Computed values

At the HSE06 level, an O vacancy with one H 4.0 Å away (charge 0; as H on metal; the missing O was bonded to 2 In and 2 Ga; the metals nearest to the vacant site are In at 1.7 Å, Zn at 1.8 Å, Ga at 2.2 Å, Ga at 3.2 Å and Ga at 3.6 Å) in amorphous In-Ga-Zn-O (In:Ga:Zn = 2:3:1) (remark: not checked against measurements; a learned potential made the glass; it may ionize in a larger cell) shows an energy relative to the average of the two neighboring charge states (positive if this form is never stable) of 1.11 eV.

At the HSE06 level, an O vacancy (charge +1; the missing O was bonded to 2 In and 2 Ga; nearest metals Ga at 1.8 Å, Ga at 1.9 Å, In at 2.6 Å, In at 2.9 Å and Ga at 3.4 Å) in amorphous InGaO_x (In/Ga = 2/1) (remark: not checked against measurements; a learned potential made the glass) shows an energy relative to the average of the two neighboring charge states (positive if this form is never stable) of 2.12 eV.

According to HSE06, an O vacancy (charge +1; the missing O was bonded to 2 In and 2 Zn; nearest metals Zn at 1.8 Å, In at 2.2 Å, In at 2.5 Å, Zn at 2.6 Å and Ga at 3.3 Å) in amorphous In-Ga-Zn-O (In:Ga:Zn = 1:1:2) (remark: not checked against measurements; a learned potential made the glass) has an energy relative to the average of the two neighboring charge states (positive if this form is never stable) of 0.96 eV.

At the HSE06 level, interstitial H (charge 0; as H on metal; nearest metals Zn at 1.7 Å, Zn at 1.8 Å, Zn at 3.0 Å, Zn at 3.2 Å and Zn at 3.3 Å) in amorphous GaZnO_x (Ga/Zn = 1/5) (remark: not checked against measurements; a learned potential made the glass) shows an E(q) − ½[E(q−1) + E(q+1)], positive when this form is never stable, hydride only at -1 of 1.93 eV.

According to HSE06, an O vacancy (charge +1; the missing O was bonded to 4 In; nearest metals In at 2.2 Å, In at 2.2 Å, In at 2.3 Å, In at 2.3 Å and Ga at 3.8 Å) in amorphous In-Ga-Zn-O (In:Ga:Zn = 3:1:1) (remark: not checked against measurements; a learned potential made the glass; it may ionize in a larger cell) has an energy relative to the average of the two neighboring charge states (positive if this form is never stable) of 1.01 eV.

According to HSE06, an O vacancy holding one H (charge 0; as H on metal; the missing O was bonded to 3 In; nearest metals In at 2.1 Å, In at 2.2 Å, In at 2.8 Å, In at 2.9 Å and In at 3.5 Å) in amorphous InZnO_x (In/Zn = 2/1) (remark: not checked against measurements; a learned potential made the glass; the structure isn't a minimum in HSE06; a separate and much higher structure than the next lower charge's) has an energy relative to the average of the two neighboring charge states (positive if this form is never stable) of 2.40 eV.

According to HSE06, interstitial H (charge 0; as H on metal; nearest metals In at 2.4 Å, Zn at 2.7 Å, Zn at 2.8 Å, Zn at 3.0 Å and In at 3.1 Å) in amorphous In-Ga-Zn oxide (In:Ga:Zn = 3:1:2) (remark: not checked against measurements; a learned potential made the glass; the structure isn't a minimum in HSE06) has an E(q) − ½[E(q−1) + E(q+1)], positive when this form is never stable, hydride only at -1 of 2.37 eV.

At the HSE06 level, an O vacancy holding one H (charge 0; as H on metal; the missing O was bonded to 2 In and 1 Zn; nearest metals Zn at 2.0 Å, In at 2.1 Å, In at 2.6 Å, Zn at 2.8 Å and Zn at 3.0 Å) in amorphous In-Zn oxide (In:Zn = 1:5) (remark: not checked against measurements; a learned potential made the glass; it may ionize in a larger cell) shows an energy relative to the average of the two neighboring charge states (positive if this form is never stable) of 1.47 eV.

According to HSE06, an O vacancy (charge +1; the missing O was bonded to 2 Ga and 1 Zn; nearest metals Ga at 1.8 Å, Zn at 2.2 Å, Ga at 2.9 Å, Zn at 2.9 Å and Ga at 3.2 Å) in amorphous GaZnO_x (Ga/Zn = 1/1) (remark: not checked against measurements; a learned potential made the glass) has an energy relative to the average of the two neighboring charge states (positive if this form is never stable) of 1.72 eV.